Simulation summary

Compound & Space group & Case & Theory & Remark & Result \\
\hline
SrMnF$_6$ & R-3m, no. 166 & (11-20)-oriented surface, thickness t = 7.1 Å & GGA-PBEsol & - & surface energy 0.15 J/m2 \\
BaMgAu$_2$Cd & C2, no. 5 & - & SevenNet-l3i5 (machine-learned potential) & - & volume 26.5 Å³/atom \\
CdIn4P4Se & R3m & (11-20) surface, 4.2 Å film & GGA-PBEsol & - & electron affinity 3.68 eV \\
In$_3$GaSe$_2$S$_2$ & P3m1, no. 156 & Sn dopant on an In site (Sn$_\text{In}$) (site 4 of 6), 1 out of 18 & HSE06+D3(BJ) & doubtful & net spin moment of the cell 1 μB \\
IrRh3 & Pmmm & (110) surface, 10.9 Å film & HSE & - & work function 5.20 eV \\
Mg14YMn & No. 187 & neutral Y-on-Mg antisite (next to 10 Mg, 1 Mn and 1 Y), 32-site supercell, all Δμ = 0 relative to the elemental phases & AM05 & doubtful: it includes the strain energy of another functional's geometry & defect formation energy -0.02 eV \\
A15 Cr$_3$Si & - & Na dopant on a Si site (Na$_\text{Si}$), 1 out of 8 & r²SCAN & - & density of states within about 0.4 eV of the Fermi level 0.662 states/eV per atom \\
HfRu$_2$FeC & P2/m, no. 10 & - & r²SCAN & - & density of states within about 0.4 eV of the Fermi level 0.427 states/eV per atom \\
AgZn$_2$GaO$_4$ & I-42m, no. 121 & Ca dopant on an Ag site (Ca$_\text{Ag}$), 1 out of 4 & r²SCAN & - & lattice constant a 4.896 Å; lattice constant c 8.471 Å; mean distance from the doped site to its 4 nearest neighbours 2.248 Å; change in volume per atom 0.908 % \\
MgCu$_2$O$_4$ & Imma, no. 74 & N dopant on an O site (N$_\text{O}$) (next to 2 Cu and 2 Mg), N doping level: 12.5% & HSE & - & net spin moment of the cell 5.031 μB; largest spin moment on one atom 1.002 μB \\
Ru5Rh3Pt2 & P3m1 & - & MS-B86bl & doubtful: it includes the strain energy of another functional's geometry & energy of formation 0.01 eV/atom \\
LiZrRhSn & F-43m & (110) surface, 6.8 Å film & HISS+SOC & - & calculated smallest direct gap 0.230 eV \\